1. ordered Hf0.5Zr0.5O2 (#115), +1.6% biaxial strain in the (001) plane, other dimensions held: GW (G0W0@LDA) computed min. direct gap 5.878 eV